Computed values

r2SCAN+U+rVV10 shifted to the HSE06 gap run on RbMoBr3Cl3 (Cm) finished: zero-frequency electronic refractive index = 2.35, ε_∞ = 5.54, refractive index n (λ = 589 nm) = 2.28, Δn (long-wavelength limit) = 0.356, Δn at 589 nm = 0.744, direct absorption onset at α = 1 μm⁻¹ = 1.21 eV
DFT (r2SCAN) run on Y3Ga5TiO14 (P321, no. 150) finished: average Bader charge of Y = 2.30 e, average Bader charge of Ga = 1.93 e, average Bader charge of Ti = 2.35 e, average Bader charge of O = -1.35 e